DFT results

| crystal | symmetry | case | method | ΔE_f [eV] |
|---|---|---|---|---|
| trigonal Al10MoW | No. 149 | neutral W antisite on the Al site (site 2 of 5), 36-atom host supercell, chemical potentials taken from the elemental phases | DFT-r2SCAN | 0.96 |
| hexagonal AlNbTiN | No. 187 | neutral Nb antisite on the Al site (next to 6 Al and 6 Nb), 32-atom host supercell, chemical potentials taken from the elemental phases | PET-OMat-S (machine-learned potential) | 1.09 |